DFT results

We ran PBEsol+SOC on Ti2PtAuIn2 [P-6m2] and found that its density of states within about 0.2 eV of the Fermi energy is 0.821 states/eV per atom.
We ran AM05 on Zn3In2Te2 [R-3m] (in the unit cell of Ni3In2Te2) (remark: doubtful) and found that its density of states within about 0.2 eV of the Fermi energy is 0.381 states/eV per atom.
When Zr4NiSi [I422] is calculated with WC, the density of states within about 0.2 eV of the Fermi energy is 1.148 states/eV per atom.
We ran MS0 on La2Ga3C [Imm2] and found that its density of states within about 0.2 eV of the Fermi energy is 0.446 states/eV per atom.
We ran PBEsol on WNbGe2Si2 [Cm] and found that its density of states within about 0.2 eV of the Fermi energy is 0.271 states/eV per atom, its shear modulus (VRH average) is 150.8 GPa, its Young's modulus E in the Hill approximation is 357.0 GPa, its ħω_p (directional average) is 4.116 eV, its directionally averaged resistivity–mean free path product is 17.86 10⁻¹⁶ Ω m² and its Poisson's ratio (Hill) is 0.184.
When TiSnTaSe6 [P3m1] (+2% biaxial strain parallel to (10-10), zero out-of-plane strain) is calculated with HSE06+D3(BJ), the density of states within about 0.2 eV of the Fermi energy is 0.253 states/eV per atom, the strain energy is 5.880 meV per atom and the direction-averaged in-plane stress σ_ip (positive for tension) is 2.045 GPa.
When Cu5In [C2/m] is calculated with r2SCAN+SOC, the density of states within about 0.2 eV of the Fermi energy is 0.300 states/eV per atom.
When MnFeNiGa [F-43m] is calculated with r²SCAN, the density of states within about 0.2 eV of the Fermi energy is 0.573 states/eV per atom, the Fermi-surface average of v_F is 2.072 10⁵ m/s, the spin polarization near the Fermi level is 63.61 % and the largest on-site spin moment is 3.202 μ_B.
When Ti2RuNiAl2 [P-6m2] is calculated with r²SCAN, the density of states within about 0.2 eV of the Fermi energy is 0.700 states/eV per atom, the ħω_p (directional average) is 3.834 eV, the ω_p (basal plane) is 3.629 eV, the Drude plasma energy ħω_p along the c axis is 4.213 eV, the directionally averaged resistivity–mean free path product is 12.16 10⁻¹⁶ Ω m² and the ρλ perpendicular to the c-axis is 13.45 10⁻¹⁶ Ω m².
When Be2Au [Fd-3m] is calculated with LDA, the density of states within about 0.2 eV of the Fermi energy is 0.126 states/eV per atom.
When Ti2RhPtGe2 [P-6m2] is calculated with HSE06, the density of states within about 0.2 eV of the Fermi energy is 0.445 states/eV per atom, the shear modulus (VRH average) is 57.31 GPa, the Young's modulus E in the Hill approximation is 156.1 GPa, the elastic stiffness coefficient c11 is 340.5 GPa, the elastic stiffness coefficient c12 is 165.4 GPa and the elastic stiffness coefficient c13 is 126.3 GPa.
We ran rVV10 on NbRh2Hg [I4/mmm] (+2% biaxial strain in the (001) plane) and found that its density of states within about 0.2 eV of the Fermi energy is 0.436 states/eV per atom and its Fermi-surface average of v_F is 5.007 10⁵ m/s.